DFT results

PW6B95-D3(BJ)//ωB97X-D3(BJ) run on gas-phase reaction MoCp2 + Si(NH2)4 → MoH(NHSi(NH2)3)Cp2, second reactant: a molecular model of an amino group; surface modeled: silicon nitride (remark: not checked against measurements) finished: singlet TS enthalpy relative to isolated reactants (T = 298 K) = 47.5 kJ mol⁻¹
r2SCAN-D4//PBE0-D3(BJ) run on gas-phase reaction SiH2(NEt2)2 + NH3 → SiH2(NH2)(NEt2) + HNEt2 (remark: not checked against measurements; the barrier from the reactants' complex may be much higher) finished: Δ‡H (one step, 298 K, from separated reactants) = 99.5 kJ mol⁻¹